First-principles data

Within r2SCAN+rVV10, the etch step *TaCl3 + *Cl → TaCl4(g) (the Ta is an adatom, and takes Cl from the terrace) on (110) surface of tantalum carrying 4.9 Cl per nm² on the terrace (1.23 nm² surface cell) is found to have a Bader charge of the reacting Cl atom at the transition state of -0.70 e.

Within r2SCAN+rVV10, the reaction MoO2Cl2 → MoO2Cl* + Cl* at a full inhibitor layer of methoxytrimethylsilane (bound by SiMe3(OMe) → SiC4H11O* + ½ H2; 2.6 per nm²) on bare Mo(110) (1.54 nm² cell) (remark: an unconfirmed saddle) is found to have a Bader charge of the reacting Cl atom at the transition state of -0.66 e.